Within vdW-DF3-opt2, RbCsCl (R3m) is found to have a heat of formation of -1.37 eV atom⁻¹. SnHgLi2Te4 (I-42m) (temperature: 600, bands: hse06, carriers: electrons, doping: 19) was studied in AMSET without the carriers' screening of phonons (r²SCAN's bands fitted to HSE06's, with spin-orbit coupling), where its Seebeck coefficient calculated with AMSET at 600 K and an electron concentration of 10¹⁹ cm⁻³ equals -275 μV K⁻¹, its AMSET-calculated power factor (PF) at 600 K, maximised over electron concentration equals 10.8 μW/(cm K²), its (S²σ)_max along the best-performing axis (n-type, T = 600 K, AMSET) equals 11.7 μW/(cm K²), its ratio of the maximum n-type power factor along the best axis to the worst-axis power factor at the same carrier concentration (AMSET, 600 K) equals 1.3 and its ZT at optimal n-type doping (T = 600 K, assumed κ_L) equals 0.47.